DFT results

scalar-relativistic r²SCAN predicts that an isolated system of one neutral germanium atom and one neutral technetium atom (minimum-energy electronic state among those found) has an energy of the next electron configuration found above the lowest (1.5 Å apart) of 0.02 eV, an energy of the next electron configuration found above the lowest (1.6 Å apart) of 0.41 eV and an energy of the next electron configuration found above the lowest (1.8 Å apart) of 0.52 eV.
scalar-relativistic r²SCAN predicts that an isolated system of one neutral helium atom and one neutral vanadium atom (minimum-energy electronic state among those found) has an energy of the next electron configuration found above the lowest (0.4 Å apart) of 0.53 eV, an energy of the next electron configuration found above the lowest (0.45 Å apart) of 0.29 eV, an energy of the next electron configuration found above the lowest (0.5 Å apart) of 0.02 eV, an energy of the next electron configuration found above the lowest (0.6 Å apart) of 0.11 eV, an energy of the next electron configuration found above the lowest (0.7 Å apart) of 0.47 eV and an energy of the next electron configuration found above the lowest (0.8 Å apart) of 0.56 eV.
scalar-relativistic r²SCAN gives an isolated system of one neutral zirconium atom and one neutral tin atom (minimum-energy electronic state among those found) an energy of the next electron configuration found above the lowest (1.4 Å apart) of 0.10 eV, an energy of the next electron configuration found above the lowest (1.5 Å apart) of 0.42 eV, an energy of the next electron configuration found above the lowest (1.6 Å apart) of 0.82 eV, an energy of the next electron configuration found above the lowest (1.8 Å apart) of 0.41 eV, an energy of the next electron configuration found above the lowest (2 Å apart) of 0.22 eV and an energy of the next electron configuration found above the lowest (2.2 Å apart) of 0.21 eV.
scalar-relativistic r²SCAN gives an isolated pair of neutral O and Co atoms (lowest electronic state found) an energy of the next electron configuration found above the lowest (0.2 Å apart) of 0.35 eV, an energy of the next electron configuration found above the lowest (0.45 Å apart) of 0.77 eV, an energy of the next electron configuration found above the lowest (0.5 Å apart) of 0.92 eV, an energy of the next electron configuration found above the lowest (0.8 Å apart) of 1 eV, an energy of the next electron configuration found above the lowest (0.9 Å apart) of 0.87 eV and an energy of the next electron configuration found above the lowest (1 Å apart) of 0.80 eV.
scalar-relativistic r²SCAN predicts that an isolated system of one neutral bromine atom and one neutral tin atom (minimum-energy electronic state among those found) has an energy of the next electron configuration found above the lowest (0.8 Å apart) of 0.40 eV.
scalar-relativistic r²SCAN gives an isolated pair of neutral Si and Rh atoms (lowest electronic state found) an energy of the next electron configuration found above the lowest (0.3 Å apart) of 0.94 eV, an energy of the next electron configuration found above the lowest (0.35 Å apart) of 0.60 eV, an energy of the next electron configuration found above the lowest (0.4 Å apart) of 0.69 eV, an energy of the next electron configuration found above the lowest (0.45 Å apart) of 0.84 eV, an energy of the next electron configuration found above the lowest (0.6 Å apart) of 0.17 eV and an energy of the next electron configuration found above the lowest (0.7 Å apart) of 0.11 eV.
scalar-relativistic r²SCAN gives an isolated system of one neutral nickel atom and one neutral zirconium atom (minimum-energy electronic state among those found) an energy of the next electron configuration found above the lowest (0.5 Å apart) of 0.61 eV, an energy of the next electron configuration found above the lowest (0.6 Å apart) of 0.54 eV, an energy of the next electron configuration found above the lowest (0.7 Å apart) of 0.18 eV, an energy of the next electron configuration found above the lowest (0.8 Å apart) of 0.50 eV, an energy of the next electron configuration found above the lowest (0.9 Å apart) of 0.50 eV and an energy of the next electron configuration found above the lowest (1 Å apart) of 0.39 eV.
scalar-relativistic r²SCAN predicts that an isolated pair of neutral Pd and Hf atoms (lowest electronic state found) has an energy of the next electron configuration found above the lowest (0.9 Å apart) of 0.63 eV, an energy of the next electron configuration found above the lowest (1 Å apart) of 0.71 eV, an energy of the next electron configuration found above the lowest (1.1 Å apart) of 0.44 eV, an energy of the next electron configuration found above the lowest (1.2 Å apart) of 0.17 eV, an energy of the next electron configuration found above the lowest (1.3 Å apart) of 0.08 eV and an energy of the next electron configuration found above the lowest (1.4 Å apart) of 0.12 eV.
scalar-relativistic r²SCAN gives an isolated pair of neutral Cr and Ge atoms (lowest electronic state found) an energy of the next electron configuration found above the lowest (1 Å apart) of 0.09 eV, an energy of the next electron configuration found above the lowest (1.1 Å apart) of 0.61 eV, an energy of the next electron configuration found above the lowest (1.2 Å apart) of 0.55 eV, an energy of the next electron configuration found above the lowest (1.3 Å apart) of 0.99 eV, an energy of the next electron configuration found above the lowest (1.8 Å apart) of 0.93 eV and an energy of the next electron configuration found above the lowest (2 Å apart) of 0.33 eV.
scalar-relativistic r²SCAN predicts that an isolated system of one neutral sodium atom and one neutral tungsten atom (minimum-energy electronic state among those found) has an energy of the next electron configuration found above the lowest (1.5 Å apart) of 0.10 eV, an energy of the next electron configuration found above the lowest (1.6 Å apart) of 0.24 eV, an energy of the next electron configuration found above the lowest (1.8 Å apart) of 0.90 eV, an energy of the next electron configuration found above the lowest (2.4 Å apart) of 0.96 eV and an energy of the next electron configuration found above the lowest (2.6 Å apart) of 0.89 eV.
scalar-relativistic r²SCAN predicts that an isolated system of one neutral germanium atom and one neutral gold atom (minimum-energy electronic state among those found) has an energy of the next electron configuration found above the lowest (0.35 Å apart) of 0.52 eV, an energy of the next electron configuration found above the lowest (0.4 Å apart) of 0.77 eV, an energy of the next electron configuration found above the lowest (1 Å apart) of 0.65 eV, an energy of the next electron configuration found above the lowest (1.1 Å apart) of 0.77 eV, an energy of the next electron configuration found above the lowest (1.2 Å apart) of 0.12 eV and an energy of the next electron configuration found above the lowest (1.3 Å apart) of 0.63 eV.
scalar-relativistic r²SCAN predicts that an isolated system of one neutral barium atom and one neutral iridium atom (minimum-energy electronic state among those found) has an energy of the next electron configuration found above the lowest (0.9 Å apart) of 0.69 eV and an energy of the next electron configuration found above the lowest (2.2 Å apart) of 0.19 eV.
scalar-relativistic r²SCAN gives an isolated system of one neutral gallium atom and one neutral molybdenum atom (minimum-energy electronic state among those found) an energy of the next electron configuration found above the lowest (2.4 Å apart) of 0.07 eV.
scalar-relativistic r²SCAN predicts that an isolated pair of neutral Kr and Hg atoms (lowest electronic state found) has an energy of the next electron configuration found above the lowest (0.35 Å apart) of 0.04 eV, an energy of the next electron configuration found above the lowest (0.4 Å apart) of 0.29 eV, an energy of the next electron configuration found above the lowest (0.45 Å apart) of 0.71 eV, an energy of the next electron configuration found above the lowest (0.5 Å apart) of 0.02 eV, an energy of the next electron configuration found above the lowest (0.6 Å apart) of 0.26 eV and an energy of the next electron configuration found above the lowest (0.7 Å apart) of 0.13 eV.
scalar-relativistic r²SCAN gives an isolated pair of neutral Te and Xe atoms (lowest electronic state found) an energy of the next electron configuration found above the lowest (2.6 Å apart) of 0.76 eV, an energy of the next electron configuration found above the lowest (2.8 Å apart) of 0.07 eV, an energy of the next electron configuration found above the lowest (3 Å apart) of 0.44 eV, an energy of the next electron configuration found above the lowest (3.25 Å apart) of 0.53 eV, an energy of the next electron configuration found above the lowest (3.5 Å apart) of 0.29 eV and an energy of the next electron configuration found above the lowest (3.75 Å apart) of 0.16 eV.
scalar-relativistic r²SCAN gives an isolated system of one neutral nitrogen atom and one neutral palladium atom (minimum-energy electronic state among those found) an energy of the next electron configuration found above the lowest (0.15 Å apart) of 0.25 eV, an energy of the next electron configuration found above the lowest (0.2 Å apart) of 0.85 eV, an energy of the next electron configuration found above the lowest (0.6 Å apart) of 0.12 eV, an energy of the next electron configuration found above the lowest (0.7 Å apart) of 0.37 eV, an energy of the next electron configuration found above the lowest (0.8 Å apart) of 0.36 eV and an energy of the next electron configuration found above the lowest (0.9 Å apart) of 0.23 eV.
scalar-relativistic r²SCAN gives an isolated system of one neutral carbon atom and one neutral rubidium atom (minimum-energy electronic state among those found) an energy of the next electron configuration found above the lowest (0.7 Å apart) of 0.92 eV, an energy of the next electron configuration found above the lowest (1.8 Å apart) of 0.07 eV and an energy of the next electron configuration found above the lowest (2 Å apart) of 0.82 eV.
scalar-relativistic r²SCAN gives an isolated system of one neutral titanium atom and one neutral cadmium atom (minimum-energy electronic state among those found) (remark: the basis may hold a barely bound electron too tightly) an energy of the next electron configuration found above the lowest (0.25 Å apart) of 0.48 eV.
scalar-relativistic r²SCAN gives an isolated pair of neutral Sr and Cd atoms (lowest electronic state found) an energy of the next electron configuration found above the lowest (0.7 Å apart) of 0.64 eV, an energy of the next electron configuration found above the lowest (1.3 Å apart) of 0.97 eV, an energy of the next electron configuration found above the lowest (1.4 Å apart) of 0.77 eV, an energy of the next electron configuration found above the lowest (1.5 Å apart) of 0.59 eV, an energy of the next electron configuration found above the lowest (1.6 Å apart) of 0.43 eV and an energy of the next electron configuration found above the lowest (1.8 Å apart) of 0.15 eV.
scalar-relativistic r²SCAN gives an isolated system of one neutral ruthenium atom and one neutral platinum atom (minimum-energy electronic state among those found) an energy of the next electron configuration found above the lowest (0.9 Å apart) of 0.45 eV, an energy of the next electron configuration found above the lowest (1 Å apart) of 0.15 eV, an energy of the next electron configuration found above the lowest (1.1 Å apart) of 0.19 eV, an energy of the next electron configuration found above the lowest (1.2 Å apart) of 0.55 eV, an energy of the next electron configuration found above the lowest (1.3 Å apart) of 0.26 eV and an energy of the next electron configuration found above the lowest (1.4 Å apart) of 0.24 eV.
scalar-relativistic r²SCAN gives an isolated pair of neutral Cu and Sb atoms (lowest electronic state found) an energy of the next electron configuration found above the lowest (0.3 Å apart) of 0.95 eV, an energy of the next electron configuration found above the lowest (0.35 Å apart) of 0.89 eV, an energy of the next electron configuration found above the lowest (0.4 Å apart) of 0.08 eV, an energy of the next electron configuration found above the lowest (1 Å apart) of 0.27 eV, an energy of the next electron configuration found above the lowest (1.1 Å apart) of 0.34 eV and an energy of the next electron configuration found above the lowest (1.2 Å apart) of 0.41 eV.
scalar-relativistic r²SCAN predicts that an isolated pair of neutral Nb and Ir atoms (lowest electronic state found) has an energy of the next electron configuration found above the lowest (1.4 Å apart) of 0.27 eV, an energy of the next electron configuration found above the lowest (1.5 Å apart) of 0.29 eV, an energy of the next electron configuration found above the lowest (1.6 Å apart) of 0.30 eV, an energy of the next electron configuration found above the lowest (1.8 Å apart) of 0.29 eV and an energy of the next electron configuration found above the lowest (2 Å apart) of 0.27 eV.
scalar-relativistic r²SCAN gives an isolated system of one neutral zirconium atom and one neutral antimony atom (minimum-energy electronic state among those found) an energy of the next electron configuration found above the lowest (0.35 Å apart) of 0.01 eV, an energy of the next electron configuration found above the lowest (0.4 Å apart) of 0.11 eV, an energy of the next electron configuration found above the lowest (0.45 Å apart) of 0.02 eV, an energy of the next electron configuration found above the lowest (0.5 Å apart) of 0.73 eV, an energy of the next electron configuration found above the lowest (0.6 Å apart) of 0.19 eV and an energy of the next electron configuration found above the lowest (0.7 Å apart) of 0.52 eV.
scalar-relativistic r²SCAN predicts that a homonuclear pair of neutral magnesium atoms in isolation (minimum-energy electronic state among those found) has an energy of the next electron configuration found above the lowest (2 Å apart) of 0.24 eV, an energy of the next electron configuration found above the lowest (2.2 Å apart) of 0.09 eV, an energy of the next electron configuration found above the lowest (2.4 Å apart) of 0.39 eV, an energy of the next electron configuration found above the lowest (2.6 Å apart) of 0.67 eV and an energy of the next electron configuration found above the lowest (2.8 Å apart) of 0.93 eV.
scalar-relativistic r²SCAN predicts that an isolated pair of neutral B and Rb atoms (lowest electronic state found) has an energy of the next electron configuration found above the lowest (0.125 Å apart) of 0.38 eV, an energy of the next electron configuration found above the lowest (0.15 Å apart) of 0.28 eV, an energy of the next electron configuration found above the lowest (0.2 Å apart) of 0.28 eV, an energy of the next electron configuration found above the lowest (0.25 Å apart) of 0.20 eV, an energy of the next electron configuration found above the lowest (0.3 Å apart) of 0.15 eV and an energy of the next electron configuration found above the lowest (0.35 Å apart) of 0.51 eV.
scalar-relativistic r²SCAN predicts that an isolated pair of neutral Ba and Au atoms (lowest electronic state found) has an energy of the next electron configuration found above the lowest (0.4 Å apart) of 0.25 eV, an energy of the next electron configuration found above the lowest (0.45 Å apart) of 0.10 eV, an energy of the next electron configuration found above the lowest (0.6 Å apart) of 0.61 eV, an energy of the next electron configuration found above the lowest (0.7 Å apart) of 0.26 eV, an energy of the next electron configuration found above the lowest (0.8 Å apart) of 0.17 eV and an energy of the next electron configuration found above the lowest (0.9 Å apart) of 0.15 eV.
scalar-relativistic r²SCAN gives an isolated system of one neutral carbon atom and one neutral magnesium atom (minimum-energy electronic state among those found) an energy of the next electron configuration found above the lowest (1.4 Å apart) of 0.36 eV, an energy of the next electron configuration found above the lowest (1.5 Å apart) of 0.36 eV, an energy of the next electron configuration found above the lowest (1.6 Å apart) of 0.35 eV, an energy of the next electron configuration found above the lowest (1.8 Å apart) of 0.37 eV and an energy of the next electron configuration found above the lowest (2 Å apart) of 0.41 eV.
scalar-relativistic r²SCAN gives an isolated system of one neutral tin atom and one neutral tantalum atom (minimum-energy electronic state among those found) an energy of the next electron configuration found above the lowest (1.1 Å apart) of 0.29 eV, an energy of the next electron configuration found above the lowest (1.2 Å apart) of 0.26 eV, an energy of the next electron configuration found above the lowest (1.5 Å apart) of 0.27 eV, an energy of the next electron configuration found above the lowest (1.6 Å apart) of 0.08 eV, an energy of the next electron configuration found above the lowest (1.8 Å apart) of 0.12 eV and an energy of the next electron configuration found above the lowest (2 Å apart) of 0.07 eV.
scalar-relativistic r²SCAN predicts that an isolated system of one neutral yttrium atom and one neutral xenon atom (minimum-energy electronic state among those found) has an energy of the next electron configuration found above the lowest (2.4 Å apart) of 0.14 eV, an energy of the next electron configuration found above the lowest (2.6 Å apart) of 0.19 eV, an energy of the next electron configuration found above the lowest (2.8 Å apart) of 0.21 eV, an energy of the next electron configuration found above the lowest (3 Å apart) of 0.20 eV, an energy of the next electron configuration found above the lowest (3.25 Å apart) of 0.18 eV and an energy of the next electron configuration found above the lowest (3.5 Å apart) of 0.14 eV.
scalar-relativistic r²SCAN predicts that an isolated system of one neutral nickel atom and one neutral gallium atom (minimum-energy electronic state among those found) has an energy of the next electron configuration found above the lowest (1.3 Å apart) of 0.86 eV, an energy of the next electron configuration found above the lowest (1.8 Å apart) of 0.47 eV and an energy of the next electron configuration found above the lowest (2 Å apart) of 0.10 eV.
scalar-relativistic r²SCAN gives an isolated system of one neutral nickel atom and one neutral silver atom (minimum-energy electronic state among those found) an energy of the next electron configuration found above the lowest (0.4 Å apart) of 0.21 eV, an energy of the next electron configuration found above the lowest (0.45 Å apart) of 0.01 eV, an energy of the next electron configuration found above the lowest (1 Å apart) of 0.60 eV, an energy of the next electron configuration found above the lowest (1.1 Å apart) of 0.47 eV, an energy of the next electron configuration found above the lowest (1.2 Å apart) of 0.74 eV and an energy of the next electron configuration found above the lowest (1.3 Å apart) of 0.89 eV.
scalar-relativistic r²SCAN gives an isolated system of one neutral lanthanum atom and one neutral osmium atom (minimum-energy electronic state among those found) an energy of the next electron configuration found above the lowest (0.4 Å apart) of 0.46 eV, an energy of the next electron configuration found above the lowest (0.45 Å apart) of 0.70 eV, an energy of the next electron configuration found above the lowest (0.5 Å apart) of 0.70 eV, an energy of the next electron configuration found above the lowest (0.6 Å apart) of 0.69 eV, an energy of the next electron configuration found above the lowest (0.7 Å apart) of 0.36 eV and an energy of the next electron configuration found above the lowest (0.8 Å apart) of 0.12 eV.